{"compound": "a Ga dangling bond (backed by two As and one O) with added Cl near the interface of Al2O3 on Ga-terminated GaAs(001)", "system": "0.5 Å into the GaAs from interface 2, the lower cation-terminated (001) face of GaAs against Al2O3", "method": "HSE06", "remark": "one site in one model; shallow levels aren't counted; a lower structure may be missing", "sole stable charge state within the GaAs band gap [e]": 0.00}